Computed values

Q: What does r2SCAN give for Sc3NiPt2 (space group P-3m1, #164)?
A: The net moment is 0.00 μB per atom.

Task: estimate the r2SCAN result for Fe4GaAl5 (space group Pmmm, #47).
Answer: net moment 0.00 μB per atom

Q: What does r2SCAN give for MnCo2Rh6 (space group P-31m, #162)?
A: The net moment is 0.20 μB per atom.

Task: estimate the r2SCAN result for MgZn3Te4 (space group I-42m, #121).
Answer: net moment 0.00 μB per atom

Q: What does r2SCAN give for lithiated spinel LiTiO2?
A: The net moment is 0.00 μB per atom.

Task: estimate the r2SCAN result for ZnInSbTe (space group Pmn2_1, #31).
Answer: net moment 0.00 μB per atom

Task: estimate the HSE06 result for La7Ti8Sb8AsO48 (space group P3, #143).
Answer: net moment 0.00 μB per atom

Task: estimate the r2SCAN+rVV10 result for NaAc5Se8 (space group I-4, #82).
Answer: net moment 0.00 μB per atom

Task: estimate the r2SCAN+rVV10 result for HgIn2HfS6 (space group I4_1/amd, #141).
Answer: net moment 0.00 μB per atom

Q: What does r2SCAN+rVV10 give for Ac3MgIr (space group R3m, #160)?
A: The net moment is 0.00 μB per atom.

Task: estimate the r2SCAN+rVV10 result for Hf15Ti4C16As4 (space group P6_3mc, #186).
Answer: net moment 0.00 μB per atom

Task: estimate the r2SCAN+rVV10 result for Rb2MoO4 (space group Fd-3m).
Answer: net moment 0.00 μB per atom

Q: What does r2SCAN+rVV10 give for KNaNi2Rh2AlSi3 (space group P4mm, #99)?
A: The net moment is 0.00 μB per atom.

Q: What does r2SCAN give for NbRh4Te (space group I4/mmm)?
A: The net moment is 0.00 μB per atom.

Task: estimate the r2SCAN result for Ba3MgSi2O8 (space group Fd-3, #203).
Answer: net moment 0.00 μB per atom

Task: estimate the r2SCAN result for NiFe4Te4 (space group I4/m, #87).
Answer: net moment 0.00 μB per atom